Compound	Space group	Case	Theory	Remark	Result
MgF2	#136	rutile-type structure, shear on (010) along [001], other stresses relaxed	DFT (r2SCAN)	-	distance between the Mg-F neighbours that the load stretches most (at 17.5% shear strain) 2.005 Å; distance between the Mg-F neighbours that the load stretches most (at 21% shear strain) 2.018 Å; distance between the Mg-F neighbours that the load stretches most (at 24.5% shear strain) 2.034 Å; distance between the Mg-F neighbours that the load stretches most (at 28% shear strain) 2.051 Å; distance between the Mg-F neighbours that the load stretches most (at 31.5% shear strain) 2.071 Å; distance between the Mg-F neighbours that the load stretches most (at 35% shear strain) 2.095 Å
amorphous multicomponent oxide with In, Ga and Zn cations in a mole ratio of 2:1:3	-	Zn atom (bonded to 5 O at 2.00 to 2.17 Å), quenched, defect-free, sample ID 6	LAK on r²SCAN geometries	such values missed their lab check; a learned potential made the glass	quadrupole coupling C_Q of ⁶⁷Zn 11.7 MHz
missing nitrogen atom with 2 added hydrogen atoms near the interface of Si3N4 with the polar faces of GaN	-	1.5 Å from the Ga-face GaN (0001) interface (interface 1) into the amorphous Si3N4	HISS	one site in one model; the defect moves or rebonds away from this site; not checked against measurements	binding energy (positive if bound) relative to 2 free H atoms (charge +1 before and after) 5.79 eV; binding energy (positive if bound) relative to 2 free H atoms (charge -1 before and after) 4.95 eV; binding energy (positive if bound) relative to 2 free H atoms (Fermi level at mid-gap of GaN) 5.79 eV; binding energy (positive if bound) relative to 2 free H atoms (Fermi level at the CBM of GaN) 4.95 eV
gaseous InCl(AsH3)	-	name: (arsine)chloroindium	binary-encounter-Bethe (BEB) theory on G0W0 levels//ωB97X-D3(BJ)	not checked against measurements	total electron-impact ionization cross section at 10 eV 0.214 Å²; total electron-impact ionization cross section at 12 eV 1.31 Å²; total electron-impact ionization cross section at 15 eV 3.61 Å²; total electron-impact ionization cross section at 20 eV 7.02 Å²; total electron-impact ionization cross section at 30 eV 11.1 Å²; total electron-impact ionization cross section at 50 eV 13.8 Å²
SiO2(101) surface in the α-cristobalite phase with a silanol number of 4.9 OH/nm² (single silanols)	-	etch step (*O)SiF3 + HCOOH(g) → *OH + SiF3(OCHO)(g) (HCOOH breaking the last Si-O back bond; once the site has reacted with 2 HF), computational cell spanning 1.63 nm² in the surface plane	HSE06-D3(BJ)//r²SCAN+rVV10 with a CCSD(T) cluster correction	not checked against measurements	adsorption energy before reaction (negative if bound) -0.71 eV; reaction energy (from the separated reactants to the separated products) 0.59 eV; reaction energy (from the separated reactants to the adsorbed products, before desorption) -0.08 eV; desorption energy of the gaseous product 0.67 eV
the reaction RuOF4* → RuF4* + O* on Ru(0001) precovered with 15.7 Zn per nm²	-	1.02 nm² cell	harmonic transition-state theory on RPBE//rev-vdW-DF2	an adsorbed state may be short-lived; the barrier may be far too high, as the path may not begin at the reactant's lowest pose; may be too fast, as any rise to the separated fragments isn't counted	log10 of the forward rate constant in s⁻¹ (200 °C) 1.8; log10 of the forward rate constant in s⁻¹ (300 °C) 3.5; log10 of the forward rate constant in s⁻¹ (400 °C) 4.7
SiO2 on the polar faces of 4H-SiC (model 4)	-	Si atom (bonded to 4 C at 1.87 to 1.92 Å; 2.9 Å from the defect's centre; 3.2 Å into the 4H-SiC from the interface at the Si face (0001) of 4H-SiC) at a regular C-C bond with added O (charge 0; 0.5 Å into the 4H-SiC from the interface at the Si face (0001) of 4H-SiC) in a stack	HSE06 ΔSCF	atoms' shifts narrowly missed their lab check; one small model of the interface; a bond of the stack has broken; the named bond stays whole, and another breaks; the frozen core made Si's shifts 12% too large in test molecules	core-level Si 2p binding-energy shift (relative to the same atom without the defect) 0.02 eV
monoclinic ZrO2	#14	nearest-neighbor Y(Zr)–Nb(Zr) pair, most stable geometry for each charge state	hybrid DFT (HSE06)	not checked against measurements	change in formation energy at a hydrostatic volume change of -1.5% (charge 0) 40 meV; change in formation energy at a hydrostatic volume change of +1.5% (charge 0) -48 meV; change in formation energy at -2% biaxial strain in the (001) plane (charge 0) 33 meV; change in formation energy at +2% biaxial strain in the (001) plane (charge 0) -65 meV; change in formation energy at -1% strain under uniaxial stress along [100] (charge 0) 10 meV; change in formation energy at +1% strain under uniaxial stress along [100] (charge 0) -12 meV
α-Al2O3	R-3c	F on O's site next to Ge on Al's site, charge +1, spin 1/2, about C1 symmetry, nucleus: Al with 6 O at 1.86 to 1.97 Å, 3.55 Å from the atom with the most spin	PBEsol on HSE06 geometries	this charge is never the stable one	quadrupole coupling eQVzz/h of ²⁷Al 1.96 MHz; net spin on the atom (in its Voronoi cell) 0.004 electrons
gas-phase abstraction Ti(N(CH3)2)2Cl2 + H → Ti(N(CH3)2)2Cl + HCl	-	-	ωB97X-D3(BJ)	-	Hirshfeld charge on the Ti in the first product 0.46 e; H-Cl distance (new bond in the second product) 1.28 Å; H-Cl Mayer bond order (new bond in the second product) 0.99
adsorbed Al(CH3) on IrAl(110) (mixed Al/Ir termination, Al precoverage 9.8 nm⁻²)	-	1.02 nm² of surface per periodic cell	rev-vdW-DF2	an adsorbed state may be short-lived; the search may have missed a lower arrangement of the layer	shortest bond from adsorbate Al to surface Ir 2.46 Å; shortest bond from adsorbate Al to surface Al 2.69 Å; Al-C bond length within the adsorbate 1.98 Å; longest C-H bond length within the adsorbate 1.11 Å
the reaction SiH3Cl* → SiH3* + Cl* on Co/Si-terminated CoSi(100) precovered with 3.2 Me-amd per nm²	-	1.56 nm² cell, Me-amd: N,N'-dimethylacetamidinate	harmonic transition-state theory on RPBE//rev-vdW-DF2	the surface itself rearranges; the layer rearranges into a higher form than its reference, and a lower one may exist; it may split as it lands; the layer has a lower arrangement that the search missed; the reactant is unbound in this method, so this means little	log10 of the forward rate constant in s⁻¹ (200 °C) 2.4; log10 of the forward rate constant in s⁻¹ (300 °C) 4.3; log10 of the forward rate constant in s⁻¹ (400 °C) 5.6
acid-assisted hydrolytic rupture of the Si–Cl bond in Si(SiH3)3–Cl (a cluster mimicking halogen-etched silicon) by the H3O⁺ ion in aqueous media	-	extra explicit waters: 4, etchant: 1 M, mechanism: associative	ωB97M-V/C-PCM//B3LYP-D4	this method missed its lab check; in ωB97M-V/SMD it lies below a neighboring minimum, so is no barrier from that side; probably too high, as the hydronium must stay beside the bond	Gibbs energy of the first transition state relative to the separated reactants (Si-O forms, 25 °C) 48.1 kJ/mol
bare RuAl(110)	-	ordered monolayer of the amine C12H27N (R-NH2 → RNH2*, R = dodecyl), 3.99 molecules per nm², 1 per cell	r²SCAN+rVV10 on rev-vdW-DF2 geometries	this kind of calculation missed its lab check; r2SCAN+rVV10's magnetism here may be an artefact; such changes were mostly too negative	change in work function on coating -2.68 eV
aqueous cleavage of the Si-O bond of Si(OH)3-OH by water (helped by ethylenediamine)	-	extra explicit waters: 3, etchant: 1 M, mechanism: associative	ωB97M-V/SMD//B3LYP-D4	this method missed its lab check	Gibbs energy barrier at 25 °C (largest rise from the reactants or any minimum reached first) 51.3 kJ/mol; log10 of the Eyring rate per bond in s⁻¹ (25 °C, 1 mol/L of etchant) 3.8; log10 of the second-order Eyring rate constant per bond in L mol⁻¹ s⁻¹ (25 °C, dilute limit) 3.8
Si	-	nearest-neighbor Sb(Si)–Pt(Si) pair, most stable geometry for each charge state	DD-r²SCAN	-	relaxation volume (charge +1, Fermi level at the valence band top) 10.1 Å³; relaxation volume (charge +1, Fermi level at the conduction band bottom) 7.4 Å³; slope of the formation energy with tensile biaxial strain in the (001) plane (charge +1, Fermi level at the valence band top) -79 meV/%; slope of the formation energy with tensile strain under uniaxial stress along [110] (charge +1, Fermi level at the valence band top, minimum over orientations) -98 meV/%; slope of the formation energy with tensile strain under uniaxial stress along [110] (charge +1, Fermi level at the valence band top, maximum over orientations) 24 meV/%
clean β-Si3N4(10-10) surface	-	C atom (bonded to 3 H and N; one of 2 alike) of intact adsorbed HNMe2, at a coverage of 0.76/nm²	r²SCAN+rVV10	a bond of the surface opens	bond length C-H 1.09 Å; bond length C-N 1.50 Å; height above the adsorbate-free surface's top heavy atom 2.7 Å
Ir(111), with a quarter layer of O in fcc hollows (2×2)	-	C atom (bonded to 3 H and C) of intact adsorbed EtCOOH, coverage 0.98 per nm²	r²SCAN ΔSCF on r²SCAN+rVV10 geometries	its lab check passed, but had no case like this; at best metastable, as a reacted form is lower; the hole is probably overscreened in this small cell	core-level C 1s binding energy (from the Fermi level, calibrated to one measured line) 284.75 eV
In on Si's site near the interface of pseudomorphic Si0.75Ge0.25 on Si(001)	-	depth 2.0 Å in Si (interface 1), site coordinated by 4 Si	HISS	one site in one model; one charge is only metastable; the same calculation in HSE06 missed its lab check	transition level above valence band of Si0.75Ge0.25 (0/-1) -0.04 eV
dissociation of gaseous WCl5(NiPr2) into WCl5 and NiPr2	-	-	B2GP-PLYP-D3(BJ)//ωB97X-D3(BJ)	not checked against measurements	bond dissociation energy at 0 K 2.37 eV
InGaZnO4	P2/m	Li on Zn's site next to Sn on In's site, with its cations ordered, on the In site with 6 O neighbours at a mean 2.19 Å, net spin 1 μB at charge +1 and 0 μB at charge 0, in a metastable form at charge +1	hybrid DFT (HSE06)	the pair isn't bound at some charges; such values missed their lab check	effective phonon energy (charge +1, along the +1/0 configuration coordinate) 27 meV; relaxation energy (charge 0, from the geometry of charge +1) 1.17 eV; Huang Rhys factor (charge 0, from the geometry of charge +1) 31; effective phonon energy (charge 0, along the +1/0 configuration coordinate) 33 meV; emission width at 0 K (electron capture at charge +1) 0.53 eV
clean (100) facet of the cubic polymorph of TaN (distorted structure)	-	surface Ta atom (bonded to 5 N, and to 2 C of the adsorbate; 0.6 Å below the adsorbate-free surface's top heavy atom) beside intact adsorbed MgCp2, at a coverage of 0.65/nm²	r²SCAN on r²SCAN+rVV10 geometries	the thin slab distorts; the surface is metastable, as it has a lower form; partly dissociated, with a bond stretched by over 18%	Bader charge of Ta (ground state) 1.84 e; Bader charge of Ta (with the core hole, counting its charge) 1.33 e
monoclinic HfO2	-	nearest-neighbor Sc(Hf)–C(O) pair, charge +1, spin 1, on the O site with 3 Hf at a mean 2.08 Å, about C1 symmetry, nucleus: O with 4 Hf at 2.11 to 2.26 Å, 2.56 Å from the atom with the most spin	r²SCAN on HSE06 geometries	the ground state is unsure	net spin on the atom (in its Voronoi cell) 0.032 electrons
2H-MoSe2 (P63/mmc) with Sb on 6.25% of the Se sites (2.0×10²¹ cm⁻³)	-	bulk layered crystal, periodic array of neutral dopants, at the undoped r2SCAN+rVV10 lattice, no spin-orbit coupling	HSE06 on r²SCAN+rVV10 geometries	not checked against measurements; unreliable, as the coarse k-mesh may polarize the carriers falsely	magnetic moment per dopant 0.85 μB; magnetic moment on Sb 0.12 μB; magnetic moment on Sb's neighbors 0.34 μB
4H-SiC	-	Si vacancy defect paired with vanadium replacing Si, Si_h–Si_k site pair, M(q = 0) = 1 μ_B, M(q = -1) = 2 μ_B	DD-r²SCAN + one-dimensional multiphonon theory with HSE06 coupling	the same atoms are lower as another defect; the spin is unsure; may be a broken-symmetry spin state; other routes probably dominate; such values missed their lab check badly, and real capture can be far faster	direct multiphonon capture cross-section at 300 K (hole capture at charge -1) 6e-23 cm²
amorphous oxide of In and Zn in the atomic ratio 2:1	-	nearest metal to an H on metal at an O vacancy holding one H (charge +1)	LAK on r²SCAN geometries	such values missed their lab check, which had only other elements; a learned potential made the glass; some sites aren't minima in HSE06; some sites include a lasting rearrangement of the glass	size of the quadrupole coupling C_Q of ¹¹⁵In (mean over 17 sites where that is In) 202 MHz; size of the quadrupole coupling C_Q of ¹¹⁵In (lowest of 17 sites where that is In) 117 MHz; size of the quadrupole coupling C_Q of ¹¹⁵In (highest of 17 sites where that is In) 350 MHz; scatter (1σ) of the size of the quadrupole coupling C_Q of ¹¹⁵In (over 17 sites where that is In) 58 MHz; size of the quadrupole coupling C_Q of ¹¹⁵In (mean over the 12 sites where it's bonded to 4 O and 1 H) 192 MHz; size of the quadrupole coupling C_Q of ¹¹⁵In (mean over the 5 sites where it's bonded to 5 O and 1 H) 223 MHz
SiH4* → SiH3* + H* on Rh(111) with 2.5 Me-amd per nm²	-	1.57 nm² cell, Me-amd: N,N'-dimethylacetamidinate	optB88-vdW//rev-vdW-DF2	not checked against measurements; it may split as it lands; a bond is so stretched that an adsorbate may be little more than its pieces	reaction energy (each species adsorbed separately) -2.34 eV
F-doped amorphous Ga-Zn-O (one F_O, Ga:Zn = 1:1)	-	mean for 3 sites with 1 gallium and 3 zinc next to the oxygen being replaced	hybrid DFT (HSE06)	a learned potential made the glass; not checked against measurements; some of its traps are shallow in r2SCAN, and may ionise in a larger cell	transition level below conduction band (+1/-1) -0.31 eV
amorphous oxide of In and Ga in the atomic ratio 2:1	-	O atom (bonded to 3 In; 3.21 Å from the defect) at interstitial H (charge +1; as a hydroxyl; nearest metals In at 2.5 Å, In at 2.6 Å, Ga at 2.6 Å, In at 3.0 Å and In at 3.3 Å)	DFT (r2SCAN)	such values missed their lab check; a learned potential made the glass	quadrupole coupling C_Q of ¹⁷O 5.33 MHz; field-gradient asymmetry η 0.29
H in place of one Si atom in the top plane of the Si/Ti-terminated C54-TiSi2(131) surface	-	axes a < b < c, H sits at the side of the vacancy, whose formation is included	rev-vdW-DF2	this method missed its lab check on pure metals	substitution energy (H taken from gaseous ½ H2, Si returned to solid Si) 0.38 eV; segregation energy (from the like site 4.6 Å deep, negative if this site is favored) -1.77 eV
GaP	-	nearest-neighbor O(P)–N(P) pair, charge +1, Cs symmetry, local vibrational mode: the 3rd highest of 6, shared by the defect's N and O	DFT (r2SCAN)	-	isotope shift of the harmonic wavenumber (¹⁵N in place of ¹⁴N at the defect's N) -7.4 cm-1; isotope shift of the harmonic wavenumber (¹⁸O in place of ¹⁶O at the defect's O) -2.1 cm-1
reaction HF* → F* + H* on Ru/Si-terminated CsCl-type RuSi(110) precovered with 14.4 F per nm²	-	0.97 nm² of surface per periodic cell	optB88-vdW//rev-vdW-DF2	the same calculation in rev-vdW-DF2 missed its lab check on clean surfaces' barriers; the layer has a lower arrangement that the search missed; the surface itself rearranges; counts from the reactant's rearranged layer; the search may have missed a lower arrangement of the layer; may include a further rebuilding of the surface; the layer is metastable; it binds differently on the clean surface	energy of the transition state less that on the clean surface, both relative to the gas 0.90 eV